[r2SCAN+rVV10] monoclinic Sc5AsTe5 (space group C2/m): interband ε2 (3 eV) = 10, interband ε2 (5 eV) = 7.6